[r²SCAN+rVV10] PbSn2Te2Se (C2) (remark: doubtful: it includes the strain energy of another functional's geometry): energy of mixing from PbSn2Te3 and PbSn2Se3 in the Immm structure = 14.33 meV/atom
[DFT (LDA)] Pb2Sn4TeSe5 (C2) (remark: doubtful: it includes the strain energy of another functional's geometry): energy of mixing from PbSn2Te3 and PbSn2Se3 in the Immm structure = 11.41 meV/atom
[DFT (r2SCAN)] Pb₂Sn₄Te₃Se₃ (#12): energy of mixing from PbSn2Te3 and PbSn2Se3 in the Immm structure = 15.42 meV/atom